r²SCAN-L run on Hf4SiC2 (P2_1/m) finished: DOS near E_F (about ±0.4 eV) = 0.389 states/eV per atom
r²SCAN-L run on Y2ScGa2 (P4/mbm), neutral Sc vacancy, 30-atom host supercell finished: DOS near E_F (about ±0.4 eV) = 0.941 states/eV per atom
DFT-LDA run on rock salt TiC (Fm-3m) finished: DOS near E_F (about ±0.4 eV) = 0.165 states/eV per atom
DFT-LDA run on FeAl3Si2 (I4cm), Co substituting for Fe, 1 in 4 finished: DOS near E_F (about ±0.4 eV) = 0.236 states/eV per atom
BEEF-vdW run on Mg3HfPd4 (P4/mmm) finished: DOS near E_F (about ±0.4 eV) = 0.519 states/eV per atom
DFT (PBEsol) run on La4NiGa3 (Pmm2), neutral La vacancy (17-fold site), 32-atom host supercell finished: DOS near E_F (about ±0.4 eV) = 1.009 states/eV per atom
DFT-LDA run on Ca4Mg (I4/m), neutral Mg-on-Ca antisite, 25-atom host supercell finished: DOS near E_F (about ±0.4 eV) = 1.162 states/eV per atom
HSE12s run on VIr3 (Pm-3m), Co substitutional on Ir, 1/24 substitution finished: DOS near E_F (about ±0.4 eV) = 0.348 states/eV per atom